| compound | space group | system | method | remark | result |
|---|---|---|---|---|---|
| Pt2CuAl | P4/mmm | - | r2SCAN | - | DOS near EF (about ±0.4 eV) 0.200 states/eV per atom |
| TaMoC2 | P3 | - | SCAN | - | DOS near EF (about ±0.4 eV) 0.295 states/eV per atom |
| Ca2CdSbBr3 | P4/mmm | - | LDA | - | DOS near EF (about ±0.4 eV) 0.163 states/eV per atom |
| Ag4Cu8O15F | P1 | - | PBEsol | - | DOS near EF (about ±0.4 eV) 0.466 states/eV per atom |
| Y3TaPt12 | P4/mmm | neutral v_{Y} (site 2 of 2), simulation box of 32 atoms | HSE06 | - | DOS near EF (about ±0.4 eV) 0.483 states/eV per atom |
| TiFeSi | P-62m | - | r2SCAN+rVV10 | - | DOS near EF (about ±0.4 eV) 0.637 states/eV per atom; near-EF spin polarization 2.64 %; maximum atom-resolved spin moment 1.510 Bohr magnetons |
| CoCuAl3 | R3m | neutral Al vacancy (next to 3 Co), 35-atom cell | HSE03 | - | DOS near EF (about ±0.4 eV) 0.333 states/eV per atom; near-EF spin polarization -8.16 %; cell spin magnetic moment 12.89 Bohr magnetons; maximum atom-resolved spin moment 1.888 Bohr magnetons |
| B2 NiAl | Pm-3m | - | PBEsol | - | DOS near EF (about ±0.4 eV) 0.447 states/eV per atom |
| Ti3Si | Cmcm | As substituting for Si, 1 in 8 | r2SCAN+SOC | doubtful: the cells may differ in a second way, such as a distortion that only some of them made, so their differences needn't come from the stated change | DOS near EF (about ±0.4 eV) 0.925 states/eV per atom |
| Y8ZnAs3Te4 | R-3m | Al_{As}, 1 in every 6 substituted | r2SCAN | - | DOS near EF (about ±0.4 eV) 0.417 states/eV per atom |
| delta′-NbN | P63/mmc | - | vdW-DF-cx | - | DOS near EF (about ±0.4 eV) 0.320 states/eV per atom |
| 4Hc-TaSe2 | - | - | BEEF-vdW | - | DOS near EF (about ±0.4 eV) 0.670 states/eV per atom |
| Mg2RuGa3 | R-3m | - | optPBE-vdW | - | DOS near EF (about ±0.4 eV) 0.400 states/eV per atom |
| RuRh5Pd2 | I4/mmm | neutral Rh_{Pd}, simulation box of 32 atoms | rev-vdW-DF2 | - | DOS near EF (about ±0.4 eV) 1.270 states/eV per atom |
| La3ScSn12 | P4/mmm | neutral C_{i}, simulation box of 32 atoms | PBEsol | - | DOS near EF (about ±0.4 eV) 0.545 states/eV per atom |
| TiSn2 | Fddd | - | N12 | - | DOS near EF (about ±0.4 eV) 0.766 states/eV per atom |
| CoPtNi3Al3 | Pm | neutral Al_{Ni} (site 2 of 3), simulation box of 24 atoms | HSE06 | - | DOS near EF (about ±0.4 eV) 0.304 states/eV per atom |
| ZrMo2N3 | P63/mcm | - | r2SCAN | - | DOS near EF (about ±0.4 eV) 0.461 states/eV per atom |
| In4N3P | P3m1 | neutral v_{In} (site 4 of 4), simulation box of 32 atoms | PBEsol | - | DOS near EF (about ±0.4 eV) 0.252 states/eV per atom |
| VW | Pm-3m | Ti substituting for V, 1 in 16 | MGGAC | - | DOS near EF (about ±0.4 eV) 0.936 states/eV per atom |
| BaGaSnSb3 | P21/m | - | PBEsol | - | DOS near EF (about ±0.4 eV) 0.264 states/eV per atom |
| Mg2Au | Pnma | neutral Au_{Mg} (site 1 of 2), simulation box of 24 atoms | r2SCAN+SOC | - | DOS near EF (about ±0.4 eV) 0.301 states/eV per atom |
| Sr2MgIr3Sb4 | C222 | Fe_{Ir} (4-fold site), 1 in every 9 substituted | r2SCAN+rVV10 | - | DOS near EF (about ±0.4 eV) 0.434 states/eV per atom; near-EF spin polarization -6.07 %; cell spin magnetic moment 3.263 Bohr magnetons; maximum atom-resolved spin moment 3.110 Bohr magnetons |
| Sc2Pb3Ge | Pm | - | PBEsol | - | DOS near EF (about ±0.4 eV) 0.593 states/eV per atom; Hill shear modulus 32.14 GPa; modulus of elasticity (Hill average) 83.09 GPa; ScGe2–ScPb2 mixing energy (Cmcm endmembers as reference) 63.83 meV per atom; Voigt-Reuss-Hill Poisson ratio ν_VRH 0.293; longitudinal acoustic velocity (polycrystalline average) 3.434 km/s |